Simulation summary

## Ba2YHfO6 (Fm-3m), neutral Ba vacancy defect, 40 atoms per supercell, pure elements as reference
r2SCAN+rVV10 results
formation enthalpy: 9.8 eV

## InGa4AlSb6 (Cm), (010) surface, thickness t = 6.5 Å
PBEsol results
ionization energy: 5.0 eV

## Rb2TiCl4Br2 (I4/mmm)
r2SCAN+D3(BJ)-ATM results
formation energy per atom: -2.1 eV per atom

## Cu4ZnAl (C2/m), (010) surface, 5.2 Å film
EV93 results
WF: 3.8 eV

## LaPt2Zn2 (I4/mmm), Ni-on-Zn substitution, 1/10 substitution
r2SCAN results
cell parameter a: 4.053 Å
c lattice constant: 11.71 Å
average distance from the dopant site to its 8 nearest neighbors: 2.642 Å
relative change in volume per atom: -0.876 %

## Sr3Au2Sn (P4/mmm)
r2SCAN results
formation energy per atom: -0.8 eV per atom

## MgSc4PtCu2 (R-3m), (10-10) surface, thickness t = 6.7 Å
r2SCAN+D3(BJ)-ATM results
remark: doubtful: it includes the strain energy of another functional's geometry
γ_surf: 1.6 J/m²

## TlGeSbBr6 (P312)
r2SCAN results
remark: doubtful
effective mass of electrons: 0.45 mₑ

## alpha-Al2O3 (R-3c), Mn substituting for Al, 1 in 16
DD-RSH-CAM results
computed energy gap between occupied and unoccupied states: 6.259 eV
net magnetic moment of the simulation cell (spin only): 4 Bohr magnetons
max. atomic spin moment ms: 3.850 Bohr magnetons

## LaPtPdIn (R3m), (11-20) surface, thickness t = 6.9 Å
HSE06 results
WF: 3.4 eV

## NbNi8, thin film exposing the (100) face, slab thickness ca. 11 Å, Miller indices {110} in the underlying cubic lattice, Cu substitution at the outermost Ni positions
PBEsol results
net magnetization: 0.0 Bohr magnetons per atom

## CaLaCuGa (F-43m)
PET-MAD-S 1.6 (machine-learned potential) results
bulk modulus K: 47 GPa

## Ca2Pt2Cd, (010) film, about 9 Å thick, with Pd for the outermost Pt
HSE06 results
density of electronic states g(E) within roughly 0.2 eV on either side of the Fermi level: 0.285 states/eV per atom

## RbKSn2Bi2 (P3m1), neutral Bi self-interstitial, supercell of 24 atoms
r2SCAN+rVV10 results
computed energy gap between occupied and unoccupied states: 0.000 eV

## Ti5Ru4Al (P4/mmm), (110) surface, thickness t = 4.3 Å
HSE06 results
WF: 4.4 eV

## Mn5PtC2 (Immm)
r2SCAN results
density of electronic states g(E) within roughly 0.4 eV on either side of the Fermi level: 0.578 states/eV per atom
spin polarization around the Fermi energy: -17.71 %
max. atomic spin moment ms: 3.618 Bohr magnetons